Compound	Symmetry	Case	Theory	Result
CsCl-type HfRu	-	(110)-plane biaxial strain: -3%, cell clamped out of plane	GGA-PBEsol	DOS within ~0.2 eV of EF 0.221 states/eV per atom; energy relative to the unstrained structure 48.69 meV/atom; average in-plane stress (σxx + σyy)/2 (tensile > 0) -16.91 GPa
rhombohedral Bi2RuFeO6	R3	-3% uniaxial deformation along [0001]	r²SCAN	DOS within ~0.2 eV of EF 0.490 states/eV per atom; spin polarization around the Fermi energy 58.76 %; maximum spin magnetic moment on a single atom 3.969 μB